Within optB86b-vdW, a neutral vacant C site (Va_C) (next to 3 Hf and 3 Ta) in Hf₂Ta₃C₅ (C2/m) (30-atom simulation cell) is found to have a density of states within about 0.4 eV of the Fermi level of 0.273 states/eV per atom.
Neutral antisite Sn on the Ge sublattice (Sn_Ge) (site 1 of 3) in ordered Sn₀.₅Ge₀.₅ (P3m1) (24-atom simulation cell) was studied in RPBE, where its density of states within about 0.4 eV of the Fermi level equals 0.121 states/eV per atom.
A neutral vacant N site (Va_N) (site 1 of 4) in HfZr₂TiN₄ (Pmm2) (32-atom simulation cell) was studied in r2SCAN, where its density of states within about 0.4 eV of the Fermi level equals 0.375 states/eV per atom.
Within r2SCAN, HfZr₃CN₃ (P3m1) is found to have a density of states within about 0.4 eV of the Fermi level of 0.243 states/eV per atom.
Y incorporated on the Hf sublattice (Y_Hf) (next to 6 Se) in HfTaSe₃Te (Pm) (doped with 12.5% yttrium) was studied in optB86b-vdW (remark: doubtful: the cells may differ in a second way, such as a distortion that only some of them made, so their differences needn't come from the stated change), where its density of states within about 0.4 eV of the Fermi level equals 0.355 states/eV per atom.
Within LDA, ZnAl₂ (P3̄m1) is found to have a density of states within about 0.4 eV of the Fermi level of 0.378 states/eV per atom.
Zr₃Co₂Ni₂Si₅ (Pmm2) was studied in PBE, where its density of states within about 0.4 eV of the Fermi level equals 0.387 states/eV per atom.
Mn incorporated on the Hf sublattice (Mn_Hf) in NaCl-type HfC (1 of 16 replaced) was studied in LDA, where its density of states within about 0.4 eV of the Fermi level equals 0.172 states/eV per atom, its spin polarisation near the Fermi level equals -1.00 %, its net spin moment of the cell equals 2.728 μB and its largest spin moment on one atom equals 2.437 μB.
A two-dimensional crystal of SnSiS₂Te₂ was studied in PBE, where its density of states within about 0.4 eV of the Fermi level equals 0.351 states/eV per atom.
Within PBEsol, Nb₄MnC₂S₄ (P2/m) is found to have a density of states within about 0.4 eV of the Fermi level of 0.454 states/eV per atom, a spin polarisation near the Fermi level of -11.69 % and a largest spin moment on one atom of 1.678 μB.
PtAuMg₆ (P6̄m2) was studied in PBE, where its density of states within about 0.4 eV of the Fermi level equals 0.366 states/eV per atom and its highest zone-centre vibration of the computed cell equals 331.6 cm⁻¹.
A neutral vacant Pb site (Va_Pb) in PbGe (F4̄3m) (32-atom simulation cell) was studied in vdW-DF-cx (remark: doubtful), where its density of states within about 0.4 eV of the Fermi level equals 0.427 states/eV per atom.